Calculated properties

LDA (VWN) run on Co₄Zn in I4/m, under 8 GPa pressure finished: density of states within about 0.2 eV of the Fermi energy = 1.235 states/eV per atom, spin polarization near E_F = -65.68 %, highest spin moment of any atom = 1.467 μB
LDA run on ε-Ti2N in P42/mnm finished: density of states within about 0.2 eV of the Fermi energy = 0.485 states/eV per atom
PBEsol+SOC run on Mg₂PtRhCu₄ in I4/mmm finished: density of states within about 0.2 eV of the Fermi energy = 0.308 states/eV per atom
optB88-vdW run on LaTi₂Al₄ in I4/mmm finished: density of states within about 0.2 eV of the Fermi energy = 1.100 states/eV per atom
BLYP run on Ir₂CdAl in P4/mmm, constrained to the Ir₂ZnAl lattice finished: density of states within about 0.2 eV of the Fermi energy = 0.294 states/eV per atom
LDA run on LaSiAl₃ in I4mm finished: density of states within about 0.2 eV of the Fermi energy = 0.393 states/eV per atom
N12 run on ZrNi₂Zn₃ in P6/mmm finished: density of states within about 0.2 eV of the Fermi energy = 0.653 states/eV per atom
LDA run on CaZnSn in P63mc, at 0.5 GPa finished: density of states within about 0.2 eV of the Fermi energy = 0.109 states/eV per atom
PBEsol run on BaRh₂Sn in R-3m, under uniaxial strain of -0.75% in the [0001] direction finished: density of states within about 0.2 eV of the Fermi energy = 0.698 states/eV per atom, average electron speed at the Fermi level = 4.418 10⁵ m/s, E_strained − E_unstrained = 0.356 meV atom⁻¹, applied uniaxial stress (σ > 0 for tension) = -0.614 GPa
r2SCAN+rVV10 run on Sc₂TiN₃ in Immm, constrained to the Sc₂ZrN₃ lattice finished: density of states within about 0.2 eV of the Fermi energy = 0.273 states/eV per atom
r²SCAN run on TaNb₃AsBi₃ in Pmm2, under uniaxial strain of +2.4% in the [010] direction, other dimensions fixed finished: density of states within about 0.2 eV of the Fermi energy = 0.283 states/eV per atom, E_strained − E_unstrained = 7.330 meV atom⁻¹, applied uniaxial stress (σ > 0 for tension) = 4.362 GPa
r²SCAN run on BaPt3Cu2 in P6/mmm finished: density of states within about 0.2 eV of the Fermi energy = 0.455 states/eV per atom
r²SCAN run on TaAl in P-6m2 finished: density of states within about 0.2 eV of the Fermi energy = 0.431 states/eV per atom, average electron speed at the Fermi level = 6.356 10⁵ m/s, Voigt–Reuss–Hill shear modulus = 101.0 GPa, modulus of elasticity (Hill average) = 251.6 GPa, C11 = 293.5 GPa, C12 = 126.6 GPa
WC run on CsCl-type AuMg finished: density of states within about 0.2 eV of the Fermi energy = 0.280 states/eV per atom, average electron speed at the Fermi level = 13.66 10⁵ m/s
optPBE-vdW run on PtAg in P-3m1 finished: density of states within about 0.2 eV of the Fermi energy = 0.726 states/eV per atom, average electron speed at the Fermi level = 5.101 10⁵ m/s
HSE06 run on NbPd₄ in I4/m finished: density of states within about 0.2 eV of the Fermi energy = 0.523 states/eV per atom, Voigt–Reuss–Hill shear modulus = 68.65 GPa, modulus of elasticity (Hill average) = 185.0 GPa, C11 = 271.9 GPa, C12 = 143.7 GPa, C13 = 182.1 GPa
HSEsol run on ZrPtIn in P-62m finished: density of states within about 0.2 eV of the Fermi energy = 0.197 states/eV per atom
WC run on AlTe (aluminum monotelluride) in Fm-3m finished: density of states within about 0.2 eV of the Fermi energy = 0.459 states/eV per atom, average electron speed at the Fermi level = 9.556 10⁵ m/s
optB88-vdW run on AgSn₂ in P6₃/mmc, constrained to the AgIn₂ lattice finished: density of states within about 0.2 eV of the Fermi energy = 0.426 states/eV per atom
r²SCAN run on ZrPtGe in P-6m2 finished: density of states within about 0.2 eV of the Fermi energy = 0.363 states/eV per atom, average electron speed at the Fermi level = 5.650 10⁵ m/s, energy relative to the F-43m phase = 134.7 meV atom⁻¹
HSE06 run on CuAl₅ in C2/m finished: density of states within about 0.2 eV of the Fermi energy = 0.322 states/eV per atom
r2SCAN+rVV10 run on Rh2Ni3 in Immm, -0.5% biaxial strain in the (100) plane finished: density of states within about 0.2 eV of the Fermi energy = 0.967 states/eV per atom, spin polarization near E_F = -62.54 %, highest spin moment of any atom = 0.951 μB
optPBE-vdW run on HfMg in P4/nmm, constrained to the HfCd lattice finished: density of states within about 0.2 eV of the Fermi energy = 0.631 states/eV per atom
r2SCAN+SOC run on Ca₄Pt in Pm-3m finished: density of states within about 0.2 eV of the Fermi energy = 0.645 states/eV per atom